Simulation summary

Task: estimate the r²SCAN ΔSCF on r²SCAN+rVV10 geometries result for a surface Hf atom (bonded to 6 O, and to N of the adsorbate; 1.9 Å below the adsorbate-free surface's top heavy atom) beside reacted Sn(NMe2)4 (turned into C8H25N4Sn (with H from the slab, on Hf and O)) on hydroxylated m-HfO₂(1̄11) with 2.3 terminal OH, 2.3 bridging OH and 2.3 H₂O per nm² (coverage = 0.76/nm2) (remark: its lab check passed, but had no case like this; its calibration, in a metal, may not carry over; other products may be lower; less sure for a transition metal in a compound).
Answer: binding energy Eb of the hafnium 4f7/2 level with respect to the vacuum level of the surface without adsorbates (calibrated to one measured line) 20.91 eV